Simulation summary

amorphous InGaZnO4, In atom (bonded to 5 O; to 6 O without the defect; 2.72 Å from the defect) at interstitial H (charge +1; as a hydroxyl; nearest metals Ga at 2.4 Å, Zn at 2.5 Å, In at 2.7 Å, Ga at 2.8 Å and In at 3.1 Å) by r²SCAN (remark: not checked against measurements; a learned potential made the glass; without the cell's charged background, about 0.2 eV higher per unit of positive charge; with the core hole its sign may differ) → initial-state In 1s core-level binding energy shift relative to the In average in the defect-free film 0.33 eV, initial-state In 1s core-level binding energy shift relative to the same atom in the defect-free structure 0.17 eV